First-principles data

When an Al dopant on a Sb site (site 2 of 2) in hexagonal GeSb₄Te₇ [No. 164] (sublattice concentration 1/16) is calculated with rVV10, the energy of substitution is -0.3 eV.
When InPdTi [No. 189] is calculated with BEEF-vdW, the mean density of states in a window of roughly ±0.4 eV centred on E_F is 0.856 states/eV per atom.